Relaxed structures from a DFT study of an Al vacancy near the interface of SiO2 on the polar faces of Al0.25Ga0.75N

They can include metastable forms and reference structures, such as a clean host or a free molecule. Learned potentials proposed many of the starting structures, and made any amorphous part.

A periodic cell (Al39Ga118H12N150O146Si66, charge -3), relaxed in HSE06:
531
Lattice="11.0371 11.4701 0 -11.9201 11.4701 0 0.8757 -0.6175 24.9292" pbc="T T T"
N -2.991 7.171 0.523
N -9.17 8.833 0.45
N 2.319 8.832 0.459
N -3.416 18.651 0.483
N 4.626 11.05 0.598
N -6.849 11.058 0.604
N -2.066 4.156 0.686
N 3.314 5.708 0.728
N 0.164 6.441 0.705
N -6.057 7.93 0.705
N 5.429 7.93 0.708
N -2.503 15.617 0.675
N 2.862 17.175 0.725
N -0.267 17.906 0.707
N 1.041 3.39 0.848
N -0.719 9.556 0.84
N 0.603 14.854 0.848
N -5.678 16.364 0.753
N 5.805 16.354 0.754
N -1.149 21.033 0.835
N -1.096 1.135 0.927
N -3.687 10.322 0.869
N 7.792 10.311 0.855
N -10.031 11.881 0.872
N 1.451 11.887 0.856
N -1.538 12.595 0.927
N -4.685 13.368 0.867
N 6.793 13.373 0.865
N -7.779 14.154 0.946
N 3.702 14.151 0.945
Ga -7.379 9.296 1.236
Ga -3.879 16.872 1.237
Ga -1.612 19.182 1.225
Ga -3.443 5.395 1.275
Ga 1.928 7.029 1.276
Ga -1.171 7.709 1.258
Ga -4.255 8.511 1.335
Ga 7.211 8.507 1.348
Ga 4.108 9.293 1.291
Al -10.415 10.061 1.287
Al 1.062 10.063 1.28
Ga -8.168 12.314 1.329
Ga 3.312 12.305 1.34
Ga -0.753 16.158 1.344
Ga 1.492 18.494 1.275
Ga -2.46 2.392 1.416
Ga 2.797 3.966 1.426
Ga -0.314 4.698 1.353
Al 5.028 6.184 1.416
Al 9.5 10.854 1.431
Ga -5.119 11.553 1.371
Ga 6.352 11.554 1.362
Ga -2.895 13.855 1.411
Ga 2.359 15.426 1.435
Al 4.587 17.633 1.389
Al 0.6 1.655 1.465
Al -1.977 10.847 1.454
Al 0.163 13.115 1.464
Ga -6.005 14.632 1.494
Ga 5.471 14.628 1.511
N 1.978 6.995 3.222
N -1.191 7.718 3.223
N -7.357 9.224 3.228
N 1.103 9.992 3.171
N -3.863 16.909 3.212
N -1.617 19.191 3.191
N 0.682 21.451 3.198
N 0.643 1.644 3.321
N 2.819 3.983 3.349
N -0.297 4.689 3.286
N -3.43 5.445 3.252
N 5.021 6.225 3.317
N -4.307 8.481 3.272
N 7.159 8.479 3.296
N 4.119 9.217 3.268
N -2.024 10.792 3.315
N 9.477 10.798 3.294
N -5.135 11.552 3.31
N 6.347 11.563 3.283
N -8.179 12.32 3.291
N 3.289 12.324 3.278
N 0.192 13.114 3.318
N -2.934 13.87 3.347
N 8.55 13.877 3.347
N -0.735 16.157 3.281
N 4.58 17.686 3.283
N 1.55 18.483 3.251
N -6.001 14.658 3.395
N 5.478 14.673 3.414
N 2.379 15.467 3.359
Ga -2.068 4.208 3.938
Al 3.255 5.746 3.893
Ga 0.189 6.485 3.902
Ga -2.944 7.218 3.912
Al -6.04 7.982 3.878
Al 2.374 8.753 3.928
Ga -0.668 9.5 3.886
Ga -3.8 10.271 3.93
Ga 7.676 10.296 3.887
Ga -6.891 11.018 3.929
Ga -9.957 11.799 3.878
Ga 1.524 11.785 3.882
Ga -1.58 12.587 3.937
Ga 9.898 12.597 3.93
Ga 0.605 14.897 3.949
Ga -2.512 15.674 3.923
Al -5.576 16.429 3.895
Al 5.893 16.437 3.933
Al 2.837 17.213 3.913
Ga -0.257 17.946 3.869
Ga -3.379 18.68 3.861
Al 1.959 20.226 3.886
Ga -1.121 20.971 3.857
Ga 1.041 3.441 3.952
Al 5.408 8.009 4.045
Ga 4.578 11.013 4.008
Ga -4.697 13.338 3.971
Ga 6.779 13.334 3.976
Ga -7.787 14.126 3.951
Ga 3.692 14.107 3.965
N 2.163 8.653 5.72
N 3.213 5.721 5.775
N -6.047 8.025 5.783
N -0.739 9.525 5.817
N 7.684 10.344 5.821
N -9.96 11.811 5.818
N 1.499 11.812 5.813
N -5.53 16.352 5.767
N 5.904 16.447 5.821
N 2.814 17.238 5.809
N -0.209 17.91 5.835
N -3.288 18.671 5.788
N 1.985 20.211 5.808
N -1.111 20.983 5.802
N 1.005 3.436 5.878
N -2.016 4.22 5.877
N 0.167 6.407 5.859
N -2.942 7.242 5.858
N -3.855 10.304 5.879
N -6.869 11.005 5.889
N 4.681 11.227 5.851
N -1.591 12.582 5.865
N 9.912 12.593 5.861
N -4.707 13.284 5.9
N 6.816 13.355 5.896
N -7.793 14.113 5.886
N 3.674 14.163 5.889
N 0.569 14.911 5.874
N -2.454 15.674 5.862
N 5.561 7.899 5.958
Ga 5.019 6.105 6.377
Al 1.926 7.002 6.402
Ga 7.335 8.518 6.359
Ga 1.094 9.998 6.427
Ga 9.464 10.795 6.437
Al 6.344 11.585 6.441
Al -0.715 16.158 6.444
Al 1.516 18.452 6.42
Ga -1.558 19.2 6.441
Ga 0.643 21.506 6.447
Ga 0.642 1.625 6.473
Ga 2.782 3.956 6.464
Al -0.284 4.69 6.473
Ga -3.379 5.461 6.525
Ga -1.143 7.745 6.463
Ga -4.283 8.501 6.501
Al -7.315 9.251 6.454
Ga -2.041 10.779 6.457
Al -5.141 11.546 6.489
Ga -8.206 12.311 6.483
Ga 3.286 12.293 6.451
Ga 0.199 13.076 6.468
Ga -2.92 13.862 6.454
Ga 8.572 13.884 6.459
Ga -5.998 14.623 6.489
Ga 5.47 14.644 6.481
Ga 2.353 15.437 6.453
Ga -3.819 16.929 6.496
Ga 4.592 17.712 6.502
Al 5.404 8.058 8.105
N 1.949 6.965 8.318
N 7.224 8.506 8.307
N 6.383 11.607 8.335
N -0.723 16.135 8.325
N 1.511 18.436 8.322
N 0.679 1.586 8.414
N 2.822 3.929 8.396
N -0.272 4.669 8.36
N 5.062 6.204 8.351
N -1.179 7.766 8.415
N -7.278 9.232 8.366
N -10.379 10.101 8.411
N 1.069 10.097 8.4
N -2.032 10.769 8.392
N 9.469 10.778 8.376
N -5.149 11.578 8.382
N -8.232 12.359 8.435
N 3.22 12.378 8.414
N 0.216 13.046 8.411
N -2.934 13.858 8.37
N 8.57 13.874 8.376
N -6.04 14.702 8.437
N 5.443 14.698 8.439
N 2.379 15.402 8.388
N -3.875 16.924 8.446
N -1.615 19.232 8.38
N -3.425 5.443 8.477
N -6.398 6.248 8.495
N -4.327 8.481 8.464
N 4.225 9.229 8.847
Ga 2.37 8.772 8.902
Ga 4.606 11.105 8.907
Ga 9.895 12.592 8.948
Al 3.686 14.147 8.923
Al -7.791 14.161 8.935
Ga -0.306 17.926 8.927
Ga 1.963 20.232 8.909
Ga -2.037 4.174 9.038
Ga 3.31 5.723 9.02
Ga 0.16 6.472 8.957
Ga -3.804 10.282 9.002
Ga 7.652 10.27 8.955
Ga -6.903 11.045 9.025
Al 1.522 11.817 9.043
Ga -1.597 12.574 8.967
Ga -4.703 13.387 9.017
Ga 6.799 13.384 9.019
Ga 0.606 14.853 9.024
Ga -2.498 15.644 9.001
Ga 2.857 17.153 9.027
Ga -1.116 20.994 9.022
Ga 1.054 3.398 9.06
Ga -2.939 7.24 9.106
Ga -0.67 9.539 9.083
Al -9.947 11.85 9.05
Al 5.897 16.416 9.137
Al -5.606 16.463 9.114
Ga -3.417 18.73 9.079
Al -6.033 8.005 9.152
Al 4.265 9.18 10.822
N -7.825 14.199 10.769
N 3.658 14.179 10.765
N -0.254 17.942 10.845
N 1.935 20.16 10.848
N 0.207 6.5 10.888
N 2.411 8.714 10.91
N -3.775 10.292 10.92
N 7.711 10.272 10.879
N 4.609 11.067 10.928
N -1.611 12.589 10.871
N 9.882 12.601 10.855
N -2.47 15.572 10.909
N 1.001 3.302 11.011
N -2.022 4.112 10.951
N 3.24 5.732 11.001
N -2.933 7.241 11.046
N -6.94 11.025 11.011
N 1.546 11.833 10.989
N -9.919 11.864 11.01
N -4.66 13.382 10.964
N 6.848 13.39 10.966
N 0.568 14.775 10.967
N 2.785 17.191 11.008
N -3.329 18.711 11.015
N -1.064 21.036 11.021
N -6.12 8.078 11.145
N -0.629 9.575 11.065
N -5.592 16.396 11.082
N 5.882 16.398 11.099
Al 1.939 6.994 11.219
Al 1.458 18.418 11.154
Ga 9.453 10.818 11.341
N 5.49 7.999 11.386
Ga 3.362 12.405 11.389
Ga -0.255 4.694 11.54
Ga -10.297 10.051 11.53
Ga -2.015 10.82 11.503
Ga -5.114 11.584 11.506
Ga 6.375 11.571 11.515
Ga -8.103 12.482 11.499
Al 0.131 12.999 11.54
Al -2.89 13.841 11.534
Ga -6.089 14.568 11.549
Ga -0.705 16.132 11.501
Al 0.546 1.529 11.599
Ga 2.773 3.923 11.637
Al 8.598 13.837 11.566
Ga 5.393 14.53 11.568
Ga 2.33 15.34 11.63
Ga -3.75 16.886 11.618
Ga -3.308 5.408 11.664
Ga -1.116 7.755 11.729
Ga -4.239 8.543 11.687
Ga 7.246 8.516 11.723
Al -7.518 9.334 11.654
Ga 1.217 10.019 11.723
Ga -1.563 19.199 11.706
Ga 4.546 17.681 11.797
Ga 5.012 6.258 11.852
O -6.884 13.466 13.026
O 4.674 13.512 13.036
O -8.743 9.707 13.117
O 0.18 0.848 13.18
H 2.799 3.806 13.165
O -0.218 12.5 13.174
O -2.64 13.621 13.234
O 8.902 13.579 13.25
H 2.369 15.28 13.157
O -0.545 16.59 13.246
H -1.275 19.327 13.213
O -0.137 5.162 13.287
H -1.004 7.836 13.257
O -4.997 11.422 13.281
O 6.556 11.408 13.278
O -3.232 16.729 13.346
O -2.83 5.26 13.401
O -3.968 8.946 13.46
O 7.703 8.946 13.452
O 1.741 9.755 13.466
O 4.515 17.553 13.637
O 4.898 5.95 13.681
O -2.4 11.066 13.722
Si -1.638 12.581 13.931
Si -3.976 10.447 14.023
Si 9.827 12.51 14.021
Si 7.479 10.394 14.098
O 9.02 11.072 14.102
Si -1.44 5.27 14.206
Si -1.852 16.702 14.16
O 3.229 7.774 14.541
Si -6.757 13.773 14.628
Si 4.744 13.757 14.637
Si -8.453 9.273 14.696
Si 2.682 9.302 14.676
O 2.803 19.158 14.715
O 4.003 10.252 14.753
O -5.547 14.872 14.756
O 5.886 14.924 14.824
O -7.057 10.015 14.95
Si 4.054 6.435 14.952
Si 3.677 17.817 14.982
O 3.257 14.175 15.142
O -8.203 14.281 15.149
O -1.839 18.017 15.145
O -1.457 6.587 15.196
O -1.788 15.484 15.22
O 2.535 16.685 15.238
O -1.349 4.059 15.27
O 2.903 5.327 15.315
O -0.802 1.521 15.512
O 6.631 10.301 15.505
O -6.39 12.5 15.547
O 5.146 12.489 15.539
O -1.331 12.942 15.48
O -4.543 10.545 15.552
O 1.135 3.307 15.712
Si 5.127 10.884 15.734
O 0.681 14.709 15.708
Si 2.662 3.823 15.84
O -9.577 9.589 15.822
Si -6.096 10.946 15.848
Si 2.221 15.206 15.815
O -3.785 5.607 15.94
O -4.204 17.08 15.852
Si -0.423 3.008 16.031
Si -0.889 14.426 16.004
Si -4.843 15.575 16.038
O 1.885 9.383 16.084
Si 6.643 15.555 16.103
Si -3 18.144 16.24
Si -2.585 6.676 16.326
O 4.961 6.662 16.34
O -6.464 6.538 16.366
O 8.627 8.27 16.468
O -2.913 8.264 16.602
O -0.997 21.123 16.595
O -0.626 9.636 16.74
O -3.843 14.516 16.745
O 7.682 14.497 16.733
O -6.056 15.8 17.092
Si 0.516 20.876 17.14
O 4.641 10.543 17.247
O 5.477 15.719 17.223
Si 0.877 9.336 17.311
Si 9.463 9.406 17.272
O 2.944 3.805 17.414
Si -2.077 9.393 17.423
O -6.543 10.601 17.357
O 2.514 15.259 17.385
O 8.587 10.752 17.515
O -0.882 3.08 17.604
Si 5.524 5.818 17.63
O -1.35 14.528 17.57
O -2.939 10.744 17.693
Si 5.113 17.215 17.707
O -2.505 17.655 17.706
O -2.062 6.172 17.778
O 0.626 19.416 17.889
Si -2.441 2.964 18.073
O 0.924 7.887 18.07
Si -2.905 14.456 18.07
O -10.094 10.546 18.233
O 1.317 10.5 18.371
O -4.605 6.271 18.547
O 6.869 6.307 18.456
O 4.354 5.651 18.729
Si 3.109 4.613 18.776
Si 4.818 10.983 18.786
Si 7.95 11.485 18.836
O 8.362 13.036 18.824
Si 2.642 16.067 18.751
O 3.903 17.089 18.762
O -2.062 20.414 18.78
O -1.676 8.936 18.93
Si -6.572 11.029 18.909
O -3.105 13.084 18.882
Si -3.545 17.272 18.886
Si -3.092 5.759 18.956
O 6.372 11.336 18.965
Si -3.495 11.533 19.014
O 1.339 17.007 18.962
O -2.94 4.146 19.084
O 1.799 5.513 19.072
O 3.975 12.35 19.069
O -7.471 12.37 19.087
O -3.386 15.662 19.056
O -5.063 11.418 19.256
Si 0.905 18.539 19.251
Si 1.333 7.027 19.387
O 4.382 9.731 19.749
O 3.385 3.424 19.823
O -7.093 9.749 19.777
Si -10.291 11.095 19.759
O 2.877 14.878 19.808
Si 1.191 11.076 19.881
O 2.082 1.162 19.984
O 2.137 19.266 19.997
O 2.572 7.795 20.077
Si 9.889 9.862 20.12
O 1.63 12.622 20.054
Si -8.356 13.315 20.077
Si 3.115 13.303 20.074
O 8.565 10.766 20.157
O 11.12 10.901 20.157
O -3.061 17.994 20.243
O -0.389 18.388 20.235
O -2.608 6.461 20.323
Si -1.584 9.85 20.27
O -2.851 10.834 20.327
O 0.067 6.845 20.396
O -0.328 10.853 20.351
Si -8.259 9.098 20.704
Si 3.257 9.099 20.74
O -9.416 10.225 20.798
O 2.131 10.248 20.892
Si -1.784 18.618 21.02
Si -1.348 7.104 21.112
O -1.942 20.213 21.263
O -1.522 8.693 21.373
O -7.577 13.332 21.486
O 3.949 13.355 21.452
O -6.123 11.205 22.111
O 5.372 11.203 22.1
O -7.858 8.65 22.216
O 3.676 8.658 22.251
O -1.856 17.947 22.522
O -1.416 6.451 22.615
Si -6.669 12.623 22.595
Si 4.823 12.622 22.575
O 5.367 4.209 23.216
O -5.356 8.632 23.178
O 6.17 8.631 23.178
O 4.927 15.677 23.23
O 0.005 4.293 23.281
O 1.601 7.304 23.252
O -0.453 15.78 23.273
O 2.329 16.164 23.347
O 1.128 18.777 23.256
O -1.247 1.929 23.372
O -2.693 4.095 23.393
O 2.776 4.698 23.36
O -4.094 6.249 23.426
O -5.484 13.418 23.361
O -1.676 13.389 23.365
O 6.005 13.416 23.351
O -3.136 15.551 23.385
O -4.514 17.729 23.417
O 1.559 0.861 23.502
O 1.115 12.32 23.49
O 4.688 6.616 23.562
O -2.78 8.322 23.62
O 8.748 8.341 23.562
Si 2.743 8.369 23.574
O -1.149 10.337 23.629
Ga -5.457 10.37 23.554
Ga 6.02 10.365 23.555
O 10.339 10.353 23.636
O -3.714 10.896 23.594
O 7.767 10.904 23.589
O 4.228 18.085 23.559
Si 2.274 19.841 23.557
Ga 1.212 5.57 23.693
Si -2.546 6.739 23.732
O -9.442 9.859 23.68
O 2.044 9.851 23.688
O -7.788 12.128 23.734
O 3.688 12.139 23.701
Ga -4.9 15.196 23.735
Ga 6.584 15.182 23.739
Ga 0.77 17.034 23.691
Si -2.962 18.23 23.678
Si -1.257 3.469 23.803
Si -1.698 14.928 23.793
Ga -0.188 0.595 23.887
Si 4.224 5.079 23.864
Si -5.337 7.236 23.864
Si 6.159 7.239 23.87
Ga -0.626 12.047 23.884
Si 3.775 16.542 23.86
Si -2.613 9.849 24.036
Si 8.87 9.857 24.021
Si -9.19 11.411 24.048
Si 2.296 11.408 24.035
H -0.325 20.518 24.747
H 1.941 2.757 24.755
H 0.097 9.029 24.751
H -3.842 12.71 24.774
H 7.632 12.726 24.772
H 1.511 14.215 24.755
H -6.815 13.567 24.864
H 4.666 13.564 24.862
